DFT results

Q: What does DFT-r2SCAN give for AlZr3Ti5WO20 (space group P1)?
A: The formation energy is -3.30 eV/atom.

Q: What does DFT-r2SCAN give for Ba3PtO4 (space group Cmm2)?
A: The volume is 18.8 Å³/atom.

Task: estimate the r2SCAN+D4 result for Sb14Te3 (space group P-3m1).
Answer: density 5.85 g/cm³, energy above competing phases 45 meV/atom and states at Fermi level 0.12 per eV per atom

Q: What does derived from HSE06, and from the study of a defect (r2SCAN, against HSE06's band edges, with one trapped carrier's self-interaction removed) give for Li on Zn's site in Cs8Zn11GeS16 (space group P1)?
A: The distance of the dopant's acceptor level from the nearer band edge is 1.05 eV.